Relaxed structures from a DFT study of Ti on Y's site in Y2O3 (Ia-3)

They can include metastable forms and reference structures, such as a clean host or a free molecule. Learned potentials proposed many of the starting structures, and made any amorphous part.

A periodic cell (O96TiY63, charge -1, net moment 2 μB), relaxed in DD-r2SCAN (26.7% exact exchange):
160
Lattice="0 -10.5661 -10.5661 10.5661 0 10.5661 -10.5661 -10.5661 0" pbc="T T T"
O -1.611 -11.834 -9.401
O -4.133 -14.246 -9.299
O -6.551 -17.003 -8.962
Y -7.925 -18.495 -7.922
Y -4.937 -15.85 -7.925
Y -2.641 -13.205 -7.925
Y -0.322 -10.589 -7.923
O -6.552 -14.693 -6.887
O -4.024 -11.722 -6.882
O 1.262 -9.395 -6.883
O -6.447 -19.523 -6.55
O -4.128 -17.451 -6.55
O -1.173 -12.166 -6.546
O -8.967 -17.11 -6.439
O -3.686 -14.583 -6.437
O -1.605 -9.295 -6.432
Y -5.284 -13.208 -5.627
Y -0.001 -7.926 -5.625
Y -2.636 -16.193 -5.286
Y -7.925 -15.504 -5.282
Y -2.642 -10.909 -5.281
Y 2.64 -10.247 -5.306
Y 0.022 -13.207 -4.966
Y -5.289 -18.496 -4.942
O -3.681 -19.866 -4.13
O -6.887 -17.117 -4.129
O -1.599 -14.58 -4.132
O 1.598 -11.829 -4.113
O -3.686 -9.296 -4.122
O -1.154 -17.451 -4.017
O -6.439 -14.249 -4.021
O -4.13 -12.169 -4.014
O 1.149 -8.962 -4.012
O -1.161 -6.881 -4.013
O -4.014 -17.009 -3.683
O -9.3 -14.694 -3.684
O 1.267 -14.684 -3.676
O -1.271 -11.718 -3.68
O 4.013 -9.415 -3.684
Y -2.64 -18.492 -2.643
Y -5.626 -15.85 -2.639
Y -0.34 -15.844 -2.648
Y -7.922 -13.208 -2.637
Y -2.642 -13.207 -2.641
Y 2.638 -13.207 -2.645
Y -4.944 -10.571 -2.635
Y 0.342 -10.565 -2.643
Y 5.627 -10.57 -2.648
Y -2.644 -7.923 -2.64
Y 2.641 -7.924 -2.641
Y -0.345 -5.279 -2.634
O -1.266 -19.979 -1.602
O 1.267 -17.005 -1.601
O -4.014 -14.697 -1.603
O -6.551 -11.731 -1.606
O 4.016 -11.721 -1.598
O -1.27 -9.406 -1.599
O 1.269 -6.434 -1.598
O -1.154 -14.246 -1.268
O -9.41 -12.18 -1.273
O 1.155 -12.166 -1.261
O -4.13 -8.964 -1.265
O 6.442 -8.968 -1.269
O 4.132 -6.887 -1.27
O -1.156 -3.68 -1.262
O -1.599 -17.119 -1.16
O -6.882 -14.586 -1.169
O 3.678 -14.582 -1.154
O -3.685 -11.835 -1.15
O 6.883 -11.834 -1.156
O 1.602 -9.298 -1.154
O -1.603 -6.549 -1.153
Y 0.004 -18.498 -0.344
Y -5.306 -13.208 -0.317
Y 5.282 -13.209 -0.347
Y 0.004 -7.919 -0.341
Y 2.642 -16.196 0
Y -2.643 -15.506 -0.001
Y -7.931 -10.947 0.041
Y 2.641 -10.911 0
Y -2.648 -10.222 0.004
Y 7.929 -10.226 0.005
Y 2.642 -5.602 0.024
Y -2.636 -4.931 0.004
Y 0 -13.207 0.345
Y 5.283 -7.923 0.343
Y -5.288 -7.933 0.352
Y 0.036 -2.646 0.378
O 6.887 -6.554 1.15
O 1.605 -14.581 1.157
O -1.598 -11.832 1.155
O -6.895 -9.295 1.158
O 3.682 -9.304 1.156
O -3.683 -6.549 1.157
O 1.592 -4.022 1.154
O 1.155 -17.447 1.266
O -4.111 -14.249 1.263
O -6.444 -12.162 1.271
O 4.126 -12.17 1.268
O -1.157 -8.964 1.268
O 9.414 -8.967 1.27
O 1.163 -6.892 1.268
O -1.261 -14.693 1.599
O 1.268 -11.722 1.605
O -4.02 -9.411 1.603
O 6.55 -9.412 1.603
O 4.02 -6.454 1.6
O -1.278 -4.126 1.613
O 1.258 -1.156 1.597
Y 0.345 -15.85 2.642
Y -2.643 -13.21 2.642
Y 2.641 -13.207 2.642
Y -5.655 -10.602 2.64
Y -0.347 -10.565 2.643
Y 4.937 -10.565 2.642
Y -2.642 -7.924 2.642
Y 2.641 -7.92 2.64
Y 7.924 -7.924 2.642
Y 5.603 -5.26 2.64
Y 0.371 -5.246 2.644
Ti 2.641 -2.641 2.642
O -4.007 -11.722 3.671
O 1.267 -9.412 3.68
O -1.265 -6.438 3.681
O 9.298 -6.437 3.68
O 4.023 -4.126 3.686
O 1.156 -14.244 4.016
O -1.152 -12.169 4.016
O 4.127 -8.968 4.017
O 6.434 -6.882 4.014
O 1.16 -3.687 4.013
O 3.677 -11.834 4.127
O -1.602 -9.3 4.127
O 1.611 -6.554 4.126
O 6.893 -4.015 4.118
O 3.689 -1.261 4.129
Y 0.004 -7.916 4.932
Y 5.246 -2.636 4.905
Y 2.647 -4.902 5.243
Y -2.648 -10.917 5.28
Y 2.64 -10.219 5.284
Y 7.919 -5.623 5.279
Y 0 -13.206 5.631
Y 5.278 -7.917 5.627
O 1.604 -11.833 6.437
O 3.679 -6.545 6.437
O 8.964 -4.015 6.44
O 1.156 -8.964 6.55
O 6.438 -1.602 6.546
O 4.126 -3.668 6.557
O -1.266 -11.723 6.886
O 4.014 -9.41 6.885
O 6.548 -6.436 6.886
Y 0.352 -10.57 7.933
Y 2.641 -7.924 7.925
Y 4.93 -5.278 7.916
Y 7.924 -2.641 7.925
O 6.548 -4.126 8.964
O 4.126 -6.885 9.3
O 1.603 -9.304 9.413

A periodic cell (O96TiY63, net moment 1 μB), relaxed in r2SCAN:
160
Lattice="0 -10.6089 -10.6089 10.6089 0 10.6089 -10.6089 -10.6089 0" pbc="T T T"
O -1.575 -11.887 -9.449
O -4.138 -14.305 -9.337
O -6.577 -17.081 -9
Y -7.955 -18.567 -7.955
Y -4.958 -15.915 -7.959
Y -2.652 -13.261 -7.958
Y -0.32 -10.633 -7.941
O -6.579 -14.756 -6.915
O -4.033 -11.77 -6.915
O 1.273 -9.439 -6.917
O -6.465 -19.644 -6.581
O -4.15 -17.524 -6.58
O -1.171 -12.222 -6.577
O -8.998 -17.186 -6.465
O -3.697 -14.639 -6.468
O -1.605 -9.341 -6.463
Y -5.306 -13.261 -5.65
Y -0.003 -7.955 -5.649
Y -2.653 -16.256 -5.306
Y -7.958 -15.566 -5.303
Y -2.655 -10.955 -5.302
Y 2.637 -10.29 -5.328
Y -5.31 -18.576 -4.964
Y 0.023 -13.247 -4.984
O -1.599 -14.632 -4.158
O -3.7 -19.943 -4.143
O -6.915 -17.191 -4.147
O 1.612 -11.883 -4.134
O -3.7 -9.337 -4.142
O -1.162 -17.519 -4.029
O -6.467 -14.301 -4.03
O -4.149 -12.218 -4.026
O 1.158 -9.005 -4.036
O -1.163 -6.91 -4.032
O -4.034 -17.075 -3.698
O 1.277 -14.754 -3.73
O -9.336 -14.749 -3.695
O -1.269 -11.769 -3.7
O 4.022 -9.463 -3.705
Y -5.652 -15.915 -2.653
Y -0.341 -15.909 -2.662
Y -2.654 -13.261 -2.651
Y 2.651 -13.264 -2.653
Y 5.646 -10.611 -2.652
Y -2.652 -7.958 -2.653
Y 2.651 -7.957 -2.651
Y -0.344 -5.302 -2.651
Y -2.655 -18.564 -2.65
Y -7.958 -13.258 -2.649
Y -4.966 -10.613 -2.64
Y 0.345 -10.607 -2.65
O -1.275 -20.057 -1.605
O 1.276 -17.069 -1.61
O -4.038 -14.754 -1.602
O -6.584 -11.768 -1.572
O 4.029 -11.773 -1.608
O -1.273 -9.447 -1.605
O 1.28 -6.45 -1.597
O -1.158 -14.304 -1.277
O -9.453 -12.224 -1.251
O 1.16 -12.221 -1.272
O -4.145 -9.003 -1.273
O 6.465 -9.003 -1.27
O 4.144 -6.908 -1.267
O -1.147 -3.696 -1.263
O -1.607 -17.185 -1.161
O -6.919 -14.639 -1.169
O 3.695 -14.643 -1.167
O 6.914 -11.886 -1.155
O 1.608 -9.331 -1.155
O -1.607 -6.579 -1.16
O -3.708 -11.89 -1.144
Y 0.001 -18.566 -0.342
Y -5.33 -13.275 -0.318
Y 5.305 -13.265 -0.347
Y 0.003 -7.946 -0.339
Y 2.654 -16.261 -0.001
Y -2.652 -15.567 -0.001
Y -7.976 -10.996 0.04
Y 2.651 -10.956 0.001
Y -2.654 -10.266 0.003
Y 7.966 -10.269 0.005
Y 2.665 -5.623 0.026
Y -2.642 -4.958 0.001
Y -0.001 -13.261 0.348
Y -5.305 -7.967 0.347
Y 5.305 -7.958 0.347
Y 0.038 -2.67 0.388
O 1.61 -14.64 1.159
O -1.61 -11.883 1.166
O -6.92 -9.357 1.158
O 3.691 -9.336 1.162
O -3.695 -6.582 1.157
O 6.906 -6.572 1.161
O 1.163 -17.522 1.276
O -4.136 -14.3 1.275
O -6.561 -12.311 1.335
O 4.146 -12.22 1.274
O -1.157 -8.998 1.278
O 9.462 -9.011 1.282
O 1.158 -6.878 1.279
O 1.701 -3.971 1.256
O -1.274 -14.752 1.613
O 1.272 -11.766 1.612
O -4.042 -9.463 1.61
O 6.581 -9.453 1.61
O 4.029 -6.474 1.614
O -1.253 -4.147 1.616
O 1.333 -1.256 1.704
Y -5.693 -10.648 2.635
Y 5.622 -5.28 2.639
Y 0.346 -15.914 2.653
Y -2.655 -13.261 2.656
Y 2.651 -13.261 2.653
Y -0.349 -10.607 2.657
Y 4.956 -10.609 2.653
Y -2.654 -7.957 2.653
Y 2.648 -7.955 2.653
Y 7.955 -7.957 2.653
Y 0.386 -5.265 2.671
Ti 2.651 -2.652 2.653
O 3.969 -4.049 3.602
O -4.054 -11.766 3.691
O 1.27 -9.441 3.698
O 9.33 -6.461 3.696
O -1.266 -6.45 3.697
O 1.156 -14.302 4.032
O -1.169 -12.217 4.035
O 4.138 -9 4.031
O 6.449 -6.903 4.024
O 1.254 -3.602 3.972
O 3.692 -11.882 4.148
O -1.612 -9.331 4.15
O 1.613 -6.556 4.148
O 6.877 -4.026 4.146
O 3.601 -1.333 4.051
Y 5.264 -2.634 4.918
Y -0.002 -7.946 4.959
Y -2.665 -10.955 5.306
Y 2.648 -10.261 5.307
Y 7.945 -5.644 5.301
Y 2.669 -4.917 5.266
Y 5.301 -7.956 5.649
Y -0.003 -13.257 5.653
O 1.607 -11.88 6.473
O 3.694 -6.568 6.451
O 8.997 -4.027 6.461
O 1.154 -8.998 6.584
O 4.146 -3.69 6.557
O 6.449 -1.609 6.57
O -1.279 -11.764 6.916
O 4.026 -9.453 6.916
O 6.577 -6.465 6.911
Y 4.957 -5.305 7.947
Y 0.345 -10.608 7.969
Y 2.651 -7.956 7.958
Y 7.955 -2.652 7.958
O 6.581 -4.149 9
O 4.148 -6.915 9.332
O 1.608 -9.345 9.465

A periodic cell (O96TiY63, charge -1, net moment 2 μB), relaxed in r2SCAN:
160
Lattice="0 -10.6089 -10.6089 10.6089 0 10.6089 -10.6089 -10.6089 0" pbc="T T T"
O -1.605 -11.885 -9.442
O -4.149 -14.303 -9.335
O -6.578 -17.067 -9
Y -7.955 -18.566 -7.955
Y -4.957 -15.914 -7.958
Y -2.65 -13.26 -7.957
Y -0.315 -10.638 -7.949
O -6.58 -14.755 -6.916
O -4.038 -11.768 -6.911
O 1.27 -9.429 -6.914
O -6.472 -19.607 -6.579
O -4.148 -17.523 -6.579
O -1.18 -12.216 -6.574
O -9.003 -17.18 -6.463
O -3.7 -14.64 -6.463
O -1.61 -9.332 -6.457
Y -5.305 -13.262 -5.65
Y -0.002 -7.956 -5.648
Y -2.647 -16.258 -5.307
Y -7.957 -15.567 -5.304
Y -2.653 -10.952 -5.303
Y 2.645 -10.293 -5.334
Y -5.311 -18.573 -4.963
Y 0.026 -13.258 -4.99
O -1.605 -14.636 -4.151
O -3.696 -19.945 -4.147
O -6.915 -17.189 -4.147
O 1.608 -11.879 -4.128
O -3.701 -9.332 -4.142
O -1.157 -17.522 -4.03
O -6.463 -14.307 -4.036
O -4.149 -12.218 -4.029
O 1.152 -8.999 -4.029
O -1.164 -6.908 -4.029
O -4.029 -17.077 -3.698
O -9.337 -14.755 -3.7
O 1.275 -14.745 -3.691
O -1.277 -11.762 -3.695
O 4.025 -9.459 -3.701
Y -2.651 -18.567 -2.652
Y -0.341 -15.907 -2.659
Y -2.653 -13.261 -2.652
Y 2.649 -13.26 -2.655
Y 0.343 -10.608 -2.654
Y 5.648 -10.612 -2.657
Y -2.655 -7.955 -2.652
Y 2.652 -7.957 -2.652
Y -5.648 -15.914 -2.65
Y -7.955 -13.262 -2.648
Y -4.965 -10.615 -2.645
Y -0.345 -5.301 -2.647
O -1.273 -20.062 -1.607
O 1.275 -17.072 -1.608
O -4.029 -14.76 -1.609
O -6.58 -11.777 -1.613
O 4.031 -11.767 -1.603
O -1.277 -9.445 -1.606
O 1.278 -6.454 -1.602
O -1.157 -14.304 -1.275
O -9.45 -12.23 -1.274
O 1.158 -12.215 -1.268
O -4.149 -9 -1.274
O 6.468 -9.005 -1.275
O 4.151 -6.914 -1.275
O -1.156 -3.695 -1.268
O -1.605 -17.19 -1.161
O -6.913 -14.643 -1.175
O 3.694 -14.639 -1.158
O -3.701 -11.886 -1.152
O 6.913 -11.885 -1.157
O 1.609 -9.333 -1.156
O -1.61 -6.577 -1.157
Y 0.004 -18.572 -0.343
Y -5.331 -13.264 -0.313
Y 5.304 -13.263 -0.347
Y 0.005 -7.949 -0.341
Y 2.653 -16.26 -0.002
Y -2.653 -15.57 -0.001
Y -7.959 -10.992 0.042
Y 2.652 -10.955 0
Y -2.659 -10.264 0.003
Y 7.965 -10.269 0.007
Y 2.658 -5.62 0.03
Y -2.646 -4.953 0.002
Y -0.001 -13.26 0.346
Y 5.305 -7.957 0.345
Y -5.309 -7.963 0.35
Y 0.04 -2.662 0.383
O 1.611 -14.638 1.159
O -1.606 -11.882 1.159
O -6.923 -9.327 1.159
O 3.697 -9.342 1.159
O -3.696 -6.577 1.159
O 6.913 -6.581 1.153
O 1.618 -4.023 1.186
O 1.158 -17.517 1.274
O -4.126 -14.306 1.27
O -6.465 -12.203 1.276
O 4.145 -12.221 1.275
O -1.158 -8.999 1.275
O 9.458 -9.007 1.28
O 1.166 -6.915 1.275
O -1.268 -14.754 1.608
O 1.274 -11.767 1.612
O 6.58 -9.454 1.611
O -4.033 -9.449 1.608
O 4.033 -6.484 1.61
O -1.281 -4.147 1.617
O 1.286 -1.178 1.623
Y -5.676 -10.643 2.645
Y 5.618 -5.275 2.645
Y 0.345 -15.913 2.652
Y -2.656 -13.262 2.653
Y 2.652 -13.261 2.653
Y -0.349 -10.608 2.654
Y 4.958 -10.609 2.653
Y -2.653 -7.957 2.653
Y 2.649 -7.956 2.651
Y 7.956 -7.957 2.653
Y 0.37 -5.271 2.66
Ti 2.651 -2.652 2.653
O -4.025 -11.766 3.688
O 1.273 -9.455 3.696
O -1.272 -6.464 3.698
O 9.332 -6.459 3.695
O 4.017 -4.126 3.682
O 1.159 -14.301 4.03
O -1.157 -12.219 4.031
O 4.145 -9.005 4.032
O 6.454 -6.907 4.026
O 1.159 -3.71 4.03
O 3.692 -11.884 4.147
O -1.61 -9.336 4.146
O 1.618 -6.586 4.146
O 6.908 -4.028 4.138
O 3.685 -1.281 4.119
Y 5.263 -2.643 4.922
Y 0.003 -7.95 4.955
Y -2.66 -10.96 5.303
Y 2.65 -10.262 5.307
Y 7.947 -5.644 5.298
Y 2.654 -4.921 5.263
Y 5.299 -7.95 5.648
Y -0.001 -13.259 5.653
O 1.609 -11.883 6.463
O 3.693 -6.572 6.46
O 8.999 -4.028 6.462
O 1.158 -9.002 6.58
O 4.144 -3.683 6.579
O 6.459 -1.609 6.573
O -1.274 -11.768 6.915
O 4.028 -9.45 6.913
O 6.576 -6.46 6.912
Y 4.95 -5.299 7.946
Y 0.353 -10.614 7.968
Y 2.652 -7.957 7.957
Y 7.956 -2.652 7.957
O 6.577 -4.145 8.999
O 4.146 -6.911 9.334
O 1.61 -9.341 9.455
